Simulation summary

At the LAK level, interstitial Cl in a stack of monoclinic HfO2(001) between Ti3AlC(001) electrodes (1.9 Å from the electrode's outer plane at interface 1, 7.5×10¹³ per cm²) (remark: one site in one model; another form of the defect shifts it differently; only its sign was checked against measurements) shows an electron barrier shift (positive for an increase in effective work function) of -0.05 eV. At the r2SCAN level, H interstitial in a stack of monoclinic HfO<sub>2</sub>(001) between two TiN(111) electrodes (within the electrode, d = 2.8 Å from interface 1, 6.3×10¹³ cm^-2) (remark: one site in one model; only its sign was checked against measurements) shows an electron barrier shift (positive for an increase in effective work function) of 0.02 eV.